amorphous O₀.₆₆₆₇Hf₀.₁₆₆₇Si₀.₁₆₆₇, point defect Ir_Hf by HSE (remark: this method missed its lab check; a learned potential made the glass) → standard deviation over sites of the vertical charge transition level above the VBM, charge -3 to -2 0.29 eV
amorphous GeO2, Ru on Ge's site by HSE (remark: this method missed its lab check; a learned potential made the glass; often inside a band) → standard deviation over sites of the vertical charge transition level above the VBM, charge +1 to +2 0.31 eV, standard deviation over sites of the vertical charge transition level above the VBM, charge 0 to -1 0.53 eV
amorphous O₀.₆₃₆₄Zr₀.₁₈₁₈Al₀.₁₈₁₈, point defect F_O by HSE (remark: this method missed its lab check; a learned potential made the glass; only 2 of 6 sites gave a value) → standard deviation over sites of the vertical charge transition level above the VBM, charge 0 to +1 0.11 eV, standard deviation over sites of the vertical charge transition level above the VBM, charge -1 to 0 1.14 eV
amorphous O₀.₆₂₅Al₀.₂₅Hf₀.₁₂₅, point defect Alᵢ by HSE (remark: this method missed its lab check; a learned potential made the glass; only 2 of 6 sites gave a value) → standard deviation over sites of the vertical charge transition level above the VBM, charge +2 to +1 0.31 eV
amorphous O₀.₆₆₆₇Si₀.₃₃₃₃, point defect Fᵢ by HSE (remark: this method missed its lab check; a learned potential made the glass; HSE06 spreads holes too much in silica) → standard deviation over sites of the vertical charge transition level above the VBM, charge -1 to 0 0.05 eV
amorphous Al2O3, Mg on Al's site by HSE (remark: this method missed its lab check; a learned potential made the glass; only 3 of 6 sites gave a value) → standard deviation over sites of the vertical charge transition level above the VBM, charge 0 to -1 0.40 eV
amorphous O₀.₄₅₄₅Hf₀.₁₈₁₈Si₀.₁₈₁₈N₀.₁₈₁₈, point defect Bᵢ by HSE (remark: this method missed its lab check in oxides; a learned potential made the glass; only 3 of 6 sites gave a value) → standard deviation over sites of the vertical charge transition level above the VBM, charge +1 to +2 0.80 eV
amorphous O₀.₆₃₆₄La₀.₁₈₁₈Si₀.₁₈₁₈, point defect Y_La by HSE (remark: this method missed its lab check; a learned potential made the glass; only 2 of 6 sites gave a value) → standard deviation over sites of the vertical charge transition level above the VBM, charge +1 to 0 0.08 eV, standard deviation over sites of the vertical charge transition level above the VBM, charge -1 to 0 0.34 eV
amorphous O₀.₆₂₅Al₀.₂₅Si₀.₁₂₅, point defect Oᵢ by HSE (remark: this method missed its lab check; a learned potential made the glass; HSE06 spreads holes too much in silica; only 3 of 6 sites gave a value) → standard deviation over sites of the vertical charge transition level above the VBM, charge -2 to -1 0.14 eV
amorphous O₀.₅₇₁₄Al₀.₂₈₅₇Mg₀.₁₄₂₉, point defect Zr_Al by HSE (remark: this method missed its lab check; a learned potential made the glass) → standard deviation over sites of the vertical charge transition level above the VBM, charge 0 to +1 0.91 eV
amorphous O₀.₆₃₆₄La₀.₁₈₁₈Hf₀.₁₈₁₈, point defect C_O by HSE (remark: this method missed its lab check; a learned potential made the glass) → standard deviation over sites of the vertical charge transition level above the VBM, charge +2 to +1 0.23 eV, standard deviation over sites of the vertical charge transition level above the VBM, charge +1 to +2 0.25 eV, standard deviation over sites of the vertical charge transition level above the VBM, charge +1 to 0 0.32 eV, standard deviation over sites of the vertical charge transition level above the VBM, charge 0 to +1 0.68 eV, standard deviation over sites of the vertical charge transition level above the VBM, charge -1 to 0 0.29 eV, standard deviation over sites of the vertical charge transition level above the VBM, charge -1 to -2 0.26 eV
amorphous O₀.₆La₀.₄, point defect Bᵢ by HSE (remark: this method missed its lab check; a learned potential made the glass) → standard deviation over sites of the vertical charge transition level above the VBM, charge +1 to +2 0.18 eV